hydroxylated monoclinic HfO2(-111), with 2.3 terminal OH and 2.3 bridging OH per nm², band of the Hf-O stretch of OH bonded to two Hf (mixed with the bend of OH bonded to two Hf; one mode per cell) at the reacting site after the step O-H* + O-Hf(OH)3* → (O)2Hf(OH)2* + H2O (earlier: HfCl4 binds at O-H and loses Cl as HCl, then H2O replaces the grafted group's Cl with OH, releasing HCl (three times)), 1.3 nm² cell | r2SCAN+rVV10 (remark: the product may have lower forms) | mean length of the stretching bonds 2.046 Å | Cartesian force constant between the bond's two atoms (along the bond) 13.5 eV/Å² | share of the named motion in the band 55 %
α-cristobalite SiO2(101) with a single-silanol density of 4.9 nm⁻², band of the antisymmetric Si-C stretch of CH3 bonded to Si (mixed with the rock of CH3 bonded to Si; one mode per cell) at the reacting site before the step O-SiMe3* + ZnEt2 → O-ZnEt* + SiMe3Et (earlier: SiMe3(NMe2) binds at O-H and loses NMe2 as HNMe2), 1.6 nm² cell | DFT-PBEsol (remark: not checked against measurements; less sure, as it couples to atoms that were held; rough, from few k-points) | infrared intensity (per cell, summed over both in-plane directions) 5.9 km/mol